diplatinum silicide (Pt2Si) [I4/mmm, tetragonal], suspended 0.92 nm diameter [110]-oriented nanowire, 24 atoms per unit cell, composition Pt16Si8, T = 300 K, transport along the wire axis by PBEsol + non-self-consistent spin-orbit coupling on rescaled r2SCAN geometries (remark: not checked against measurements) => Sharvin conductance at a Fermi-level offset of -0.2 eV 3.20 G₀, Sharvin conductance at a Fermi-level offset of -0.1 eV 2.16 G₀, Sharvin conductance at a Fermi-level offset of +0.1 eV 2.27 G₀, Sharvin conductance at a Fermi-level offset of +0.2 eV 4.31 G₀
Pd2Al3 intermetallic [P-3m1, trigonal], suspended 1.03 nm diameter [10-10]-oriented nanowire, 38 atoms per unit cell, composition Al22Pd16, T = 300 K, transport along the wire axis by r²SCAN (remark: not checked against measurements) => ballistic conductance G_b 2.84 G₀, ballistic conductance per unit cross-sectional area 0.266 ×10¹⁵ S/m², area-normalized ballistic conductance relative to bulk 0.485, σ/σ_bulk in the constant relaxation time approximation with τ = τ_bulk 0.184
Al3Hf intermetallic [I4/mmm, tetragonal], suspended 0.56 nm diameter [110]-oriented nanowire, D0₂₂ phase, 8 atoms per 1D cell, Al6Hf2, 300 K, j ∥ wire axis by PBEsol + non-self-consistent spin-orbit coupling on rescaled r2SCAN geometries (remark: not checked against measurements; partly reconstructed from the ideal cut; functionals differ widely on its moments) => ballistic conductance G_b 3.03 G₀, ballistic conductance per unit cross-sectional area 0.960 ×10¹⁵ S/m², area-normalized ballistic conductance relative to bulk 2.10, σ/σ_bulk in the constant relaxation time approximation with τ = τ_bulk 1.81
Al3Ti [I4/mmm], free-standing 1.06 nm diameter [001] nanowire, D022 structure, 48 atoms per repeat, as Al36Ti12, 300 K, current along the wire by PBEsol on rescaled r2SCAN geometries (remark: not checked against measurements; partly reconstructed from the ideal cut; functionals differ widely on its moments) => Sharvin conductance at a Fermi-level offset of -0.2 eV 3.76 G₀, Sharvin conductance at a Fermi-level offset of -0.1 eV 4.27 G₀, Sharvin conductance at a Fermi-level offset of +0.1 eV 3.53 G₀, Sharvin conductance at a Fermi-level offset of +0.2 eV 3.77 G₀
Ni2Al3 [P-3m1], free-standing 0.47 nm diameter [10-10] nanowire, 9 atoms per repeat, as Al5Ni4, 300 K, current along the wire by r²SCAN (remark: not checked against measurements; partly reconstructed from the ideal cut; magnetic here, unlike the bulk, perhaps spuriously; functionals differ widely on its moments; its moments gain little, and may vanish with more k-points; very sensitive to the Fermi level) => Sharvin conductance at a Fermi-level offset of -0.2 eV 2.37 G₀, Sharvin conductance at a Fermi-level offset of -0.1 eV 2.05 G₀, Sharvin conductance at a Fermi-level offset of +0.1 eV 2.66 G₀, Sharvin conductance at a Fermi-level offset of +0.2 eV 2.96 G₀
palladium monosilicide (PdSi) [Pnma, orthorhombic], suspended 0.87 nm diameter [010]-oriented nanowire, 14 atoms per unit cell, composition Pd7Si7, T = 300 K, transport along the wire axis by PBEsol + non-self-consistent spin-orbit coupling on rescaled r2SCAN geometries (remark: not checked against measurements) => Sharvin conductance at a Fermi-level offset of -0.2 eV 4.05 G₀, Sharvin conductance at a Fermi-level offset of -0.1 eV 2.61 G₀, Sharvin conductance at a Fermi-level offset of +0.1 eV 5.14 G₀, Sharvin conductance at a Fermi-level offset of +0.2 eV 4.08 G₀
OsAl intermetallic [Pm-3m, cubic], suspended 0.57 nm diameter [110]-oriented nanowire, 8 atoms per unit cell, composition Al4Os4, T = 300 K, transport along the wire axis by RPBE on rescaled r2SCAN geometries (remark: not checked against measurements; partly reconstructed from the ideal cut) => Sharvin conductance at a Fermi-level offset of -0.2 eV 2.15 G₀, Sharvin conductance at a Fermi-level offset of -0.1 eV 2.10 G₀, Sharvin conductance at a Fermi-level offset of +0.1 eV 1.45 G₀, Sharvin conductance at a Fermi-level offset of +0.2 eV 3.79 G₀
purple plague (AuAl2) [Fm-3m, cubic], suspended 0.96 nm diameter [100]-oriented nanowire, 24 atoms per unit cell, composition Al16Au8, T = 300 K, transport along the wire axis by r²SCAN (remark: not checked against measurements) => Sharvin conductance at a Fermi-level offset of -0.2 eV 6.13 G₀, Sharvin conductance at a Fermi-level offset of -0.1 eV 4.57 G₀, Sharvin conductance at a Fermi-level offset of +0.1 eV 4.16 G₀, Sharvin conductance at a Fermi-level offset of +0.2 eV 3.04 G₀
W2N [I41/amd], free-standing 0.48 nm diameter [110] nanowire, 9 atoms per repeat, as W6N3, 300 K, current along the wire by RPBE on rescaled r2SCAN geometries (remark: not checked against measurements; partly reconstructed from the ideal cut; functionals differ widely on its moments) => ballistic conductance G_b 1.16 G₀, ballistic conductance per unit cross-sectional area 0.493 ×10¹⁵ S/m², area-normalized ballistic conductance relative to bulk 0.565, σ/σ_bulk in the constant relaxation time approximation with τ = τ_bulk 0.357, percentage of ballistic conductance from the spin channel that dominates transport 56 %
titanium (Ti) [P63/mmc, hexagonal], suspended 0.61 nm diameter [2-1-10]-oriented nanowire, longitudinal transport at 300 K, 5 atoms per period by PBEsol on rescaled r2SCAN geometries (remark: not checked against measurements; partly reconstructed from the ideal cut) => ballistic conductance G_b 3.26 G₀, ballistic conductance per unit cross-sectional area 0.876 ×10¹⁵ S/m², area-normalized ballistic conductance relative to bulk 1.34, σ/σ_bulk in the constant relaxation time approximation with τ = τ_bulk 1.09, ratio of majority-spin to total ballistic conductance 57 %
Pt2Al3 [P-3m1], free-standing 0.76 nm diameter [2-1-10] nanowire, 12 atoms per repeat, as Al7Pt5, 300 K, current along the wire by PBEsol on rescaled r2SCAN geometries (remark: not checked against measurements) => ballistic conductance G_b 3.30 G₀, ballistic conductance per unit cross-sectional area 0.565 ×10¹⁵ S/m², area-normalized ballistic conductance relative to bulk 1.16, σ/σ_bulk in the constant relaxation time approximation with τ = τ_bulk 0.623
tungsten carbide (WC) [P-6m2, hexagonal], suspended 0.43 nm diameter [0001]-oriented nanowire, 4 atoms per unit cell, composition W2C2, T = 300 K, transport along the wire axis by r²SCAN (remark: not checked against measurements; partly reconstructed from the ideal cut; a lower magnetic state may have been missed; magnetic here, unlike the bulk, perhaps spuriously; another spin state competes) => Sharvin conductance at a Fermi-level offset of -0.2 eV 1.70 G₀, Sharvin conductance at a Fermi-level offset of -0.1 eV 1.27 G₀, Sharvin conductance at a Fermi-level offset of +0.1 eV 1.66 G₀, Sharvin conductance at a Fermi-level offset of +0.2 eV 1.05 G₀